Simulation summary

Calculations on tetragonal P42/nmc ZrO2 with Sc substituting 12.5% of the cation sites and charge-compensating vacancies on 3.12% of the O sites (clamped to the polar phase's (111) plane at +2% biaxial strain, in its own lowest orientation, one quasi-random Zr28Sc4O62 cell) with r2SCAN+rVV10 (remark: the tetragonal cell is distorted, and is tetragonal only on average) yield a unit-cell volume per cation site of 33.98 Å3 and a mean in-plane stress (tensile positive) of 3.6 GPa.
With r2SCAN+rVV10, we obtain for polar Pca2₁ ZrO2 with cation-site Sc and anion-site H fractions of 6.25% and 3.12% respectively (stress-free, one quasi-random Zr30Sc2O62H2 cell, uniform polarization reversal with the polar and spacer layers swapping roles) (remark: the band's highest image may be no saddle; another path to the same state is lower) a V_TS per cation of 36.61 Å3 and a theoretical bandgap energy (at the transition state) of 4.81 eV.
With r2SCAN+rVV10, we obtain for Al0.75Sc0.25N, layered hexagonal, buckling suppressed by constraint, cation-site dopants Ca (2.08%) and Si (2.08%) (stress-free, one quasi-random Al34Sc12SiCaN48 cell) a unit-cell volume per cation site of 21.39 Å3 and a c/a ratio of 1.248.
Calculations on rocksalt-structured GaN with 4.17% of its cation sites taken by Ca and 4.17% by Sn (stress-free, one quasi-random Ga44Ca2Sn2N48 cell) with r2SCAN+rVV10 yield a unit-cell volume per cation site of 19.30 Å3.
Calculations on rocksalt-structured AlN with 8.33% of its cation sites taken by In and 8.33% by Lu (stress-free, one quasi-random Al40In4Lu4N48 cell) with r2SCAN+rVV10 yield a unit-cell volume per cation site of 18.19 Å3.
Calculations on vacancy-compensated Sr-doped HfO2 in the antipolar Pbca structure, 6.25% Sr on cation sites, 3.12% V_O on O sites (clamped to the polar phase's (001) plane at +2% biaxial strain, in its own lowest orientation, one quasi-random Hf30Sr2O62 cell) with r2SCAN+rVV10 yield a unit-cell volume per cation site of 34.09 Å3 and a mean in-plane stress (tensile positive) of 5.3 GPa.
Calculations on polar orthorhombic (Pca21) ZrO2 with Tb on 18.8% of the cation sites and compensating vacancies on 4.69% of the O sites (stress-free, one quasi-random Zr26Tb6O61 cell) with r2SCAN+rVV10 (remark: the polar phase is strongly distorted; a more distorted form of the stress-free polar phase is lower) yield a unit-cell volume per cation site of 34.87 Å3 and a mean anion polar displacement (fluorite reference) of 0.184 Å.
With r2SCAN+rVV10, we obtain for wurtzite GaN with 16.7% In on the cation sublattice ((0001) film at -1% biaxial strain, one quasi-random Ga40In8N48 cell, uniform polarization reversal through the layered hexagonal structure) a V_TS per cation of 23.68 Å3, a (c/a)_TS of 1.662 and a theoretical bandgap energy (at the transition state) of 2.06 eV.
With r2SCAN+rVV10, we obtain for wurtzite AlN co-doped with Ca (16.7% of cation sites) and Sn (16.7% of cation sites) (stress-free, one quasi-random Al32Ca8Sn8N48 cell, lowest unconstrained path found for polarization reversal in 48 formula units) a V_TS per cation of 24.46 Å3, a (c/a)_TS of 1.596 and a theoretical bandgap energy (at the transition state) of 1.42 eV.
Calculations on wurtzite AlN with Y on 33.3% of the cation sites ((0001) film at +1% biaxial strain, one quasi-random Al32Y16N48 cell, uniform polarization reversal through the layered hexagonal structure) with r2SCAN+rVV10 yield a V_TS per cation of 23.82 Å3, a (c/a)_TS of 1.425 and a theoretical bandgap energy (at the transition state) of 1.95 eV.
With r2SCAN+rVV10, we obtain for tetragonal P42/nmc HfO2 in which N replaces 3.12% and H replaces 3.12% of the anions (stress-free, Hf32O60N2H2 cell) a unit-cell volume per cation site of 32.90 Å3.
Calculations on wurtzite Al0.67Sc0.33N co-doped with Zn (8.33% of cation sites) and Si (8.33% of cation sites) (stress-free, one quasi-random Al24Sc16Si4Zn4N48 cell, lowest unconstrained path found for polarization reversal in 48 formula units) with r2SCAN+rVV10 yield a V_TS per cation of 23.26 Å3, a (c/a)_TS of 1.523 and a theoretical bandgap energy (at the transition state) of 2.66 eV.
Calculations on antipolar ZrO2, orthorhombic, SG 61 (Pbca) (clamped to the polar phase's (101) plane at -1% biaxial strain, in its own lowest orientation) with r2SCAN+rVV10 yield a unit-cell volume per cation site of 33.39 Å3 and a mean in-plane stress (tensile positive) of -2.7 GPa.
With r2SCAN+rVV10, we obtain for rock salt AlN with As on 8.33% of the anion sites (stress-free, Al48N44As4 cell) a unit-cell volume per cation site of 18.67 Å3.
With r2SCAN+rVV10, we obtain for polar orthorhombic (Pca21) ZrO2 with In on 6.25% of the cation sites and compensating vacancies on 1.56% of the O sites (clamped to the polar phase's (111) plane at -2% biaxial strain, in its own lowest orientation, one quasi-random Zr30In2O63 cell) a unit-cell volume per cation site of 33.35 Å3 and a mean in-plane stress (tensile positive) of -7.4 GPa.
Calculations on antipolar orthorhombic (Pbca) HfO2 with Y on 9.38% of the cation sites and P on 9.38% of the cation sites (stress-free, one quasi-random Hf26Y3P3O64 cell) with r2SCAN+rVV10 yield a unit-cell volume per cation site of 33.76 Å3.